Simulation summary

r²SCAN+rVV10 predicts that GeSn4C5 in R3m (remark: doubtful: it includes the strain energy of another functional's geometry) has an enthalpy of formation of 1.11 eV atom⁻¹.
r²SCAN+D4 gives AlB7As8 in Pmm2 (remark: doubtful: it includes the strain energy of another functional's geometry) an enthalpy of formation of 0.40 eV atom⁻¹.
PBE+D3(BJ) predicts that Bi2O2S in R-3m has an enthalpy of formation of -0.88 eV atom⁻¹.
LDA gives ordered GaTe0.5S0.5 in R-3m an enthalpy of formation of -0.36 eV atom⁻¹.
rev-vdW-DF2 predicts that In4C2Ge in R3m has an enthalpy of formation of 0.80 eV atom⁻¹.
PBE+D3(BJ) predicts that SbInSe2Te in R3m has an enthalpy of formation of -0.29 eV atom⁻¹.
SevenNet-l3i5 (machine-learned potential) gives Cu3NbLi4O8 in C2/m an enthalpy of formation of -1.51 eV atom⁻¹.
PET-OMAD-S (machine-learned potential) predicts that Ru2Mo2CN3 in P3m1 has an enthalpy of formation of 0.10 eV atom⁻¹.
GGA-PBEsol gives Al8N5P3 in P3m1 (remark: doubtful: it includes the strain energy of another functional's geometry) an enthalpy of formation of -0.87 eV atom⁻¹.
GGA-PBEsol gives Cu2AuAl in Fm-3m an enthalpy of formation of -0.20 eV atom⁻¹.
GGA-PBE gives MoCrO6 in P4/mmm an enthalpy of formation of -1.54 eV atom⁻¹.
r²SCAN+rVV10 gives BiSnCa4 in P4mm (remark: doubtful: it includes the strain energy of another functional's geometry) an enthalpy of formation of -0.73 eV atom⁻¹.
GGA-PBE predicts that Nb2TiCN2 in P-3m1 (remark: doubtful: it includes the strain energy of another functional's geometry) has an enthalpy of formation of -1.11 eV atom⁻¹.
MACE-MPA-0 (machine-learned potential) gives InB7N8 in Imm2 (remark: doubtful: it includes the strain energy of another functional's geometry) an enthalpy of formation of -0.53 eV atom⁻¹.
WC gives Ge2ZrTiO6 in P4/mmm (remark: doubtful: it includes the strain energy of another functional's geometry) an enthalpy of formation of -2.06 eV atom⁻¹.
LDA predicts that NaKTaNbO6 in R3 has an enthalpy of formation of -2.90 eV atom⁻¹.
GGA-PBE predicts that TaTe4 in P4/mcc (remark: doubtful: it includes the strain energy of another functional's geometry) has an enthalpy of formation of -0.23 eV atom⁻¹.
r²SCAN gives ordered Cd0.2Zn0.8O in I-4m2 an enthalpy of formation of -1.54 eV atom⁻¹.
PET-OMAD-S (machine-learned potential) gives NbGaCGe in R3m an enthalpy of formation of 0.28 eV atom⁻¹.
PET-OMat-S+D3(BJ) (machine-learned potential) predicts that MgGeP2 in Pna21 has an enthalpy of formation of -0.30 eV atom⁻¹.
WC predicts that Ru2SrBaO6 in Imm2 (remark: doubtful: it includes the strain energy of another functional's geometry) has an enthalpy of formation of -2.06 eV atom⁻¹.
SevenNet-0 (machine-learned potential) predicts that PbCuOS in Pmmm has an enthalpy of formation of -0.32 eV atom⁻¹.
GGA-PBE gives GaAuH4 in Cmmm (remark: doubtful: it includes the strain energy of another functional's geometry) an enthalpy of formation of 0.31 eV atom⁻¹.
GGA-PBE predicts that 2H-Si0.5Ge0.5 has an enthalpy of formation of 0.05 eV atom⁻¹.
LDA gives ThSi2 in I4/mmm an enthalpy of formation of -0.35 eV atom⁻¹. In the lab, ThSi2 (Cc (tetragonal, α), I41/amd) shows a formation enthalpy of -42 kcal/mol (298 K).
GGA-PBE gives SnGeSi in Pm an enthalpy of formation of 0.09 eV atom⁻¹.
GGA-PBEsol predicts that Sr2BiTaO6 in P4/mmm has an enthalpy of formation of -2.51 eV atom⁻¹.
LDA gives ordered Hf0.25Ti0.75O2 in C2/m an enthalpy of formation of -3.73 eV atom⁻¹.
r²SCAN+D3(BJ) predicts that α-ScHO2 in Pnma has an enthalpy of formation of -2.88 eV atom⁻¹. When ScHO2 (orthorhombic) is measured, the formation enthalpy is -1093.3 kJ/mol (298 K).
WC predicts that AlGa4BSb6 in Cm (remark: doubtful: it includes the strain energy of another functional's geometry) has an enthalpy of formation of 0.03 eV atom⁻¹.
rSCAN predicts that PtCo3RuSi10 in Imm2 (remark: doubtful: it includes the strain energy of another functional's geometry) has an enthalpy of formation of -0.37 eV atom⁻¹.
GGA-PBE predicts that Co7Zr4Ge6 in Im-3m has an enthalpy of formation of -0.61 eV atom⁻¹.